Computed values

Crystal  Method  Remark  Result
In0.25Al0.75As0.6875Sb0.3125/InxAl1−xAs (x = 0.4375) heterostructure on a (001) In0.5Al0.5As substrate  HSE06 + spin-orbit coupling  -  conduction band offset Ec(In0.4375Al0.5625As) − Ec(In0.25Al0.75As0.6875Sb0.3125) -0.336 eV; valence band offset Ev(In0.25Al0.75As0.6875Sb0.3125) − Ev(In0.4375Al0.5625As) 0.308 eV; calculated energy gap of In0.25Al0.75As0.6875Sb0.3125 1.572 eV; calculated energy gap of In0.4375Al0.5625As 1.544 eV
F-43m SiC(111)B on I41/a SrAu2O4(100)  r2SCAN+rVV10 with HSE06 band edges  -  valence band offset Ev(SiC) − Ev(SrAu2O4) 0.60 eV; conduction band offset Ec(SiC) − Ec(SrAu2O4) -0.30 eV
Fm-3m Pd(100) on a P4_2/n Zr3Ge(100) substrate  r2SCAN+rVV10  -  W_sep 4.69 J/m^2; shortest interfacial contact distance 2.44 angstrom; contact potential 1.73 eV
YRh5/6H-SiC(000-1) Schottky contact  r2SCAN with HSE06 band edges  this method failed its lab check  n-type Schottky barrier height 0.78 eV; p-type Schottky barrier height 2.13 eV
P4_2/m PdS(101) deposited on P2_13 FeSi(110)  r2SCAN+rVV10 with HSE06 band edges  -  valence band offset Ev(PdS) − Ev(FeSi) -0.36 eV; conduction band offset Ec(PdS) − Ec(FeSi) -0.93 eV
P6_3/mmc Ti2AlN(0001) on a R-3 ZnGeO3(0001) substrate  r2SCAN+rVV10  this method failed a lab check: work of separation  W_sep 2.24 J/m^2
P4/nmm LaOF(001) on a P-6m2 WC(10-10) substrate  r2SCAN+rVV10  an idealized interface; this method failed its lab check  reciprocal of the relaxed-ion interface capacitance per unit area 0.1 m²/F; added EOT (electronic + ionic response) 0.0 angstrom
P-31m PbSb2O6(11-20) deposited on R-3 MnTiO3(0001)  r2SCAN+rVV10 with HSE06 band edges  -  valence band offset Ev(PbSb2O6) − Ev(MnTiO3) -1.13 eV; conduction band offset Ec(PbSb2O6) − Ec(MnTiO3) -1.27 eV
Pnma TiSi(001)/C2/m Ga2O3(100) contact  r2SCAN+rVV10 with HSE06 band edges  this method failed a lab check: a barrier's change between two metals on one substrate  n-type Schottky barrier height 0.08 eV; p-type Schottky barrier height 4.09 eV
Pnma SrCO3(001) on a F-43m SiC(111)B substrate  r2SCAN+rVV10  -  W_sep 1.48 J/m^2; shortest interfacial contact distance 1.76 angstrom; interface dipole -3.23 eV
GaAs1−xSbx (x = 0.3125)/AlxGa1−xAs (x = 0.1875) heterostructure on a (001) GaAs0.6875Sb0.3125 substrate  HSE06 + spin-orbit coupling  -  conduction band offset Ec(Al0.1875Ga0.8125As) − Ec(GaAs0.6875Sb0.3125) 0.042 eV; valence band offset Ev(GaAs0.6875Sb0.3125) − Ev(Al0.1875Ga0.8125As) 0.319 eV; calculated energy gap of GaAs0.6875Sb0.3125 0.819 eV; calculated energy gap of Al0.1875Ga0.8125As 1.180 eV
Pm-3n Nb3Pt(111) on P3121 BiPO4(0001)  r2SCAN+rVV10  -  shortest interfacial contact distance 2.03 angstrom; interface dipole -0.47 eV
ZrSi2/Si(001) Schottky contact, with segregated Sc  r2SCAN meta-GGA  -  γ_int 0.48 J/m^2
Pmmn Ag3Sn(100)/F-43m SiC(111)B contact  r2SCAN+rVV10 with HSE06 band edges  this method failed a lab check: a barrier's change between two metals on one substrate  n-type Schottky barrier height 0.34 eV; p-type Schottky barrier height 1.88 eV
R-3m Ti5Al2C3(0001) on a Pnma BaCu2Se2(100) substrate  r2SCAN+rVV10  this method failed a lab check: work of separation  W_sep 3.12 J/m^2
amorphous Y0.7Ti0.3O1.65 on a 4H-SiC substrate  r2SCAN with hybrid band edges  a learned potential made the glass  VBO (barrier for holes from 4H-SiC into Y0.7Ti0.3O1.65) 2.52 eV
P6_3/m Ca5P3O12F(0001) on a P-3m1 SrMg2N2(0001) substrate  r2SCAN+rVV10  -  W_sep 0.84 J/m^2; shortest interfacial contact distance 2.04 angstrom; interface dipole -0.83 eV
amorphous Al0.8La0.2O1.5 on Ge  r2SCAN with hybrid band edges  a learned potential made the glass; this method failed its lab check  CBO (Al0.8La0.2O1.5 minus Ge) 2.862 eV; VBO (barrier for holes from Ge into Al0.8La0.2O1.5) 3.245 eV
F-43m GaAs(110) deposited on P4/nmm LaCuOS(102)  r2SCAN+rVV10 with HSE06 band edges  -  valence band offset Ev(GaAs) − Ev(LaCuOS) 0.57 eV; conduction band offset Ec(GaAs) − Ec(LaCuOS) -0.98 eV
Pnma LaYO3(001) on an Im-3m Mo(110) substrate  r2SCAN+rVV10  this method missed its lab check  out-of-plane static permittivity of the film's bulk crystal 30.7; bulk high-frequency dielectric constant of the film material along the film normal 4.38
crystalline V3NbC4/amorphous HfO2, interfacial oxygen 2 nm⁻²  r2SCAN meta-GGA  a learned potential made the glass; this method failed its lab check  eWF 4.983 eV
P6_3/mmc V2AlC(0001) on a Fm-3m Ag(111) substrate  r2SCAN+rVV10  -  W_sep 3.56 J/m^2; shortest interfacial contact distance 2.83 angstrom; contact potential 0.42 eV
ZrPt3/AlAs(001) Schottky contact  r2SCAN meta-GGA  -  γ_int 0.38 J/m^2
P63/mmc Cr2AlC(0001) on P213 RuSi(100)  r2SCAN+rVV10  this method failed a lab check: work of separation  W_sep 4.83 J/m^2